Computed values

crystal	symmetry	case	functional	ionisation energy by G0W0 [eV]	electron affinity by G0W0 at the most stable face [eV]
ScSeS	P-1	(011) surface	band alignment in G0W0 (on r2SCAN's bands)	6.55	4.60